We ran PBEsol on rescaled r2SCAN geometries on a free-standing [110] NW (diameter 0.42 nm) of TaN [Fm-3m] (4 atoms/cell, cell formula Ta<sub>2</sub>N<sub>2</sub>) (remark: not checked against measurements) and found that its formation energy per atom relative to the parent bulk crystal at 0 K is 1.825 eV per atom and its excess energy per unit nominal surface area at 0 K is 2.90 J m-2.